Formula, Symmetry, Case, Functional, Remark, Result
C₂H₁₂Ga₂N₂, #14, -, r²SCAN+D4, doubtful, hole effective mass (harmonic mean over directions) 3.645 m0
W-Cu-Pt-Pd compound W₂Cu₅Pt₇Pd₂, #121, -, PET-OMat-S (machine-learned potential), without LO-TO splitting, highest optical phonon frequency at Γ 212 1/cm
ordered HgSe₀.₇₅S₀.₂₅, #8, -, MVS, -, me* 0.43 m0
La2 O5 Si1, #15, (001) in-plane biaxial strain of -3%, DFT (r2SCAN), without LO-TO splitting, highest optical phonon frequency at Γ 969 1/cm
Br1 H1 O1 Sr1, #186, lattice parameters set to SrHOCl values, DFT (r2SCAN), -, me* 0.36 m0
barium gallium vanadium oxide (Ba₂GaVO₆), #225, -, DFT-PBEsol, -, me* 1.56 m0
CaCuOSe, P4/nmm, -, MS-B86bl, -, calculated bandgap 0.0 eV
molybdenum nitride (MoN), #194, -, DFT-PBEsol, -, elastic modulus C33 807.7 GPa; elastic modulus C44 237.0 GPa; Poisson's ratio (Voigt–Reuss–Hill average) 0.252; longitudinal wave velocity of the polycrystalline aggregate 8.595 km s⁻¹; transverse sound velocity vt of the polycrystalline aggregate 4.949 km s⁻¹; θD^el 763.9 K